Formula & Space group & Functional & Result \\
\hline
PdAg$_3$Au$_2$ & P6/mmm & r²SCAN & formation energy -0.01 eV per atom \\
Cs$_2$LaPrSe$_4$ & P2/m & r2SCAN+rVV10 & mean electron effective mass 0.56 electron masses \\